crystal & system & theory & remark & lowest of the three normal-mode frequencies of boron in a rigid host [1/cm] & intermediate of the three vibrational eigenfrequencies of the B atom in a static host [1/cm] & highest of the three normal-mode frequencies of boron in a rigid host [1/cm] \\
\hline
an extra B atom in amorphous Ta2N & in one cell, at the most stable site, with nearby atoms Ta 2.30, Ta 2.40, Ta 2.43, Ta 2.43, Ta 2.46, Ta 2.47, Ta 2.48, Ta 2.83 Å away & r²SCAN & a most stable site has a host atom moved to another place, and a lower one may have been missed; a learned potential made the glass & 435 & 468 & 608 \\